Simulation summary

Crystal & Method & Remark & Result \\
\hline
single Bi atom on freestanding 1H-MoSe2 monolayer with two adjacent Se column vacancies (four Se atoms missing) & r2SCAN+rVV10 & not checked against measurements; leaving the opening costs more & barrier to pass through the sheet from where it lands 1.94 eV \\
isolated Pt atom on free-standing monolayer 1H-MoS2 containing a tilt grain boundary of misorientation angle 21.8° made of 5- and 7-membered rings with Mo-Mo homoelemental bonds & rev-vdW-DF2 on r2SCAN+rVV10 geometries & not checked against measurements; leaving the opening costs more & barrier to pass through the sheet from where it lands 1.63 eV \\
one H atom on free-standing pristine hexagonal bilayer SiO2 & rev-vdW-DF2 on r2SCAN+rVV10 geometries & r2SCAN+rVV10 missed the one such barrier measured; partly strain, at r2SCAN+rVV10's lattice constant & barrier to pass through the sheet from where it lands 0.05 eV; energy relative to the free atom (at the transition state for passing through) -0.02 eV; barrier to pass through the sheet from its deepest site 0.14 eV; energy relative to ½ H2 (at the transition state for passing through) 2.40 eV \\
one Mg atom on free-standing pristine monolayer 1H-MoTe2 & r2SCAN+rVV10 & not checked against measurements & barrier to pass through the sheet from where it lands 1.89 eV \\
single Sn atom on freestanding monolayer h-BN with a tetravacancy (one B and its three nearest neighbours missing) & rev-vdW-DF2 on r2SCAN+rVV10 geometries & not checked against measurements; a trap on the path costs more to leave; assumes that the spin changes freely & barrier to pass through the sheet from where it lands 1.46 eV \\
single Co adatom on a free-standing pristine 1T-PtSe2 monolayer & rev-vdW-DF2 on r2SCAN+rVV10 geometries & not checked against measurements & barrier to pass through the sheet from where it lands 0.72 eV; barrier to pass through the sheet from its deepest site 0.95 eV \\
isolated Mn adatom on free-standing graphene containing a Stone-Wales defect & rev-vdW-DF2 on r2SCAN+rVV10 geometries & not checked against measurements; assumes that the spin changes freely & barrier to pass through the sheet from where it lands 2.87 eV \\
Ir adatom on free-standing graphene with a divacancy having 4 edge C atoms substituted by O & HSE06+rVV10 on r2SCAN+rVV10 geometries & not checked against measurements; a trap on the path costs more to leave & barrier to pass through the sheet from where it lands 1.24 eV \\
single In atom on freestanding pristine monolayer GaS & HSE06+rVV10 on r2SCAN+rVV10 geometries & not checked against measurements & barrier to pass through the sheet from where it lands 2.82 eV \\
one Ag atom on free-standing single-layer h-BN with a tetravacancy (one N and its three neighbours) having 6 H-terminated rim atoms, one H each & HSE06+rVV10 on r2SCAN+rVV10 geometries & not checked against measurements & barrier to pass through the sheet from where it lands 1.31 eV \\
isolated Pt adatom on free-standing graphene containing a Stone-Wales defect & HSE06+rVV10 on r2SCAN+rVV10 geometries & not checked against measurements; assumes that the spin changes freely & barrier to pass through the sheet from where it lands 4.70 eV \\
single Ir atom on freestanding 1H-WS2 monolayer with two adjacent S vacancies in the top S layer & HSE06+rVV10 on r2SCAN+rVV10 geometries & not checked against measurements; the highest hop lies on one face, not in the crossing & barrier to pass through the sheet from where it lands (from above) 4.14 eV; barrier to pass through the sheet from where it lands (from below) 1.42 eV \\